Simulation summary

crystal, case, theory, remark, thermochemical threshold energy at 0 K [eV]
dissociative attachment process e + GaBr₂I → Br + GaBrI⁻ in the gas phase, -, B2GP-PLYP-D3(BJ)//ωB97X-D3(BJ), not checked against measurements, 0.36
B₂(OH)₄(g) + e⁻ → B(OH)₂⁻(g) + B(OH)₂(g), parent molecule: tetrahydroxydiboron, PBE0-D3(BJ)//ωB97X-D3(BJ), not checked against measurements, 3.87